Calculated properties

Task: estimate the r2SCAN+rVV10 result for Pd₅TlTe₂ (space group #139).
Answer: V/N 20 Å³/atom